DFT results

trigonal SeTeZr [P3m1], two-dimensional structure, thickness of 3 layers by PBE+SOC -> density of states N(E) averaged over approximately E_F ± 0.2 eV 0.267 states/eV per atom
(10-10) trigonal FeH8Mg2Sr surface [P-3m1], thickness t = 3.9 Å by DFT (PBE) (remark: doubtful) -> vertical distance between the film's topmost and bottommost nuclei 2.563 Å, minimum atomic pair distance r_min 1.587 Å
hexagonal MoSeTe [P-6m2], niobium atom occupying a molybdenum lattice site (Nb_Mo) (next to 6 Se), 1 out of 8 by rev-vdW-DF2 (remark: doubtful) -> total magnetization of the cell 0.231 μB, largest on-site spin moment 0.043 μB
trigonal GeSe6Sn2 [P-31m] by r2SCAN+D3(BJ) -> lattice parameter a 6.497 Å, c 6.216 Å
(001) orthorhombic CaI2 surface [Pnnm], thickness t = 9.1 Å by DFT (PBEsol) -> IP 6.2 eV
Ag3In [P-6m2], Au substituting for Ag (next to 9 Ag and 3 In), 16.7% Au by PBE+D3 (remark: doubtful) -> density of states N(E) averaged over approximately E_F ± 0.4 eV 0.277 states/eV per atom
(0001) hexagonal Mg3Sn surface [P63/mmc], thickness t = 10.3 Å by DFT (LDA) -> density of states N(E) averaged over approximately E_F ± 0.2 eV 0.343 states/eV per atom
Mg2Sb3 [P-3m1], (11-20) surface, 7.2 Å film by PBE+D3(BJ) -> vacuum work function 4.4 eV
(100) tetragonal CoNiPt surface [P4/nmm], thickness t = 5.3 Å by DFT (PBEsol) -> avg. NN distance r_NN 2.422 Å, vertical distance between the film's topmost and bottommost nuclei 4.867 Å, minimum atomic pair distance r_min 2.326 Å
(100) orthorhombic GeO4Si surface [Pmn21], thickness t = 4.2 Å by optB88-vdW (remark: doubtful: it includes the strain energy of another functional's geometry) -> surface energy per unit area 2.4 J m⁻²
AlSb [F-43m], (110) surface, 17.6 Å film by rSCAN -> calculated band gap 0.9 eV [lab value: bulk AlSb (zincblende, F-43m): band gap 1.58 eV (300 K)]
ClCrO, two-dimensional structure by DFT (PBE) -> conduction band minimum below the vacuum level 4.5 eV
(11-20) rhombohedral GaInMgO4 surface [R3m], thickness t = 8.4 Å by DFT (PBEsol) -> IP 6.0 eV
cubic As3Ga4N [P-43m] by DFT (LDA) (remark: doubtful) -> density of states N(E) averaged over approximately E_F ± 0.4 eV 0.106 states/eV per atom
hexagonal AlZn3 [P63/mmc] by DFT (LDA) (remark: doubtful: it includes the strain energy of another functional's geometry) -> ΔH_mix from the P63/mmc end members Al and Zn 49.34 meV/atom
orthorhombic MoSi6W2 [C222], neutral molybdenum vacancy (V_Mo), 36-atom supercell, elemental reference states by DFT (PBEsol) -> ΔE_f 2.8 eV
(100) orthorhombic N2TaW surface [Pmn21], thickness t = 6.1 Å by DFT (PBEsol) -> avg. NN distance r_NN 2.026 Å, vertical distance between the film's topmost and bottommost nuclei 4.506 Å, minimum atomic pair distance r_min 1.976 Å
cubic CaCrO6ReSr [F-43m] by SCAN (remark: doubtful) -> density of states N(E) averaged over approximately E_F ± 0.4 eV 0.219 states/eV per atom, spin polarisation of the electronic states near the Fermi level -99.96 %, largest on-site spin moment 2.571 μB
(001) cubic PdSe2 surface [Pa-3], thickness t = 12.4 Å by DFT (PBE) -> surface energy per unit area 0.2 J m⁻²
Be6Te5Se [Cm] by DFT (PBEsol) (remark: doubtful: it includes the strain energy of another functional's geometry) -> enthalpy of mixing ΔH_mix from the F-43m end members BeSe and BeTe 13.32 meV/atom
(110) cubic LaO surface [Fm-3m], thickness t = 5.4 Å by DFT (PBEsol) -> avg. NN distance r_NN 2.464 Å, vertical distance between the film's topmost and bottommost nuclei 3.476 Å, minimum atomic pair distance r_min 2.426 Å
(010) orthorhombic MoSi8W3 surface [Cmmm], thickness t = 7.9 Å by DFT (PBE) -> density of states N(E) averaged over approximately E_F ± 0.2 eV 0.558 states/eV per atom
AlZr3, slab cut parallel to the (0001) plane, about 10 Å thick, with hafnium in place of the outermost zirconium by DFT (LDA) -> density of states N(E) averaged over approximately E_F ± 0.2 eV 1.454 states/eV per atom
NaFeAs [P4/nmm] by DFT (PBE) (remark: doubtful) -> cell volume per atom 18 Å³ per atom